Calculated properties

Crystal, Symmetry, Method, Elastic Debye temperature [K]
BaO8Sr2V2, "R3m, No. 160", PET-OMAD-S+D3(BJ) (machine-learned potential), 346.0
Co6FeNi2, "C2/m, No. 12", MACE-MPA-0 (machine-learned potential), 482.4
AuBr2ClK4, "P2/m, No. 10", PET-OMAD-S (machine-learned potential), 152.7
Au2LaLiZn2, "C2/m, No. 12", DFT-PBEsol, 184.8
Ce3UB3C5, Pmm2, SevenNet-0 (machine-learned potential), 395.8
Cs3Rb2CuBi2, R-3m, DFT-PBEsol, 103.4
LaCoC, P21/c, DFT-PBEsol, 327.2
Ge2Ru4SiTi, "Pmmm, No. 47", DFT-PBEsol, 448.4
Si3TaTi2, "P2/m, No. 10", DFT-PBEsol, 408.9
Br3Cd2ClF2K2, "Pm, No. 6", SevenNet-0+D3(BJ) (machine-learned potential), 118.6
AlHf3Ru4, "Pmmm, No. 47", DFT-PBEsol, 376.9
CGe5Si4, "R3m, No. 160", DFT-PBEsol, 436.7
AgCa2Y, "P4mm, No. 99", DFT-PBEsol, 233.0
Pd5PtAl2, I4/mmm, DFT-r2SCAN, 325.6
SrPtAl3, Fmm2, DFT-PBEsol, 307.2
Al4AsGaP4, "Cm, No. 8", PET-OMat-S (machine-learned potential), 470.1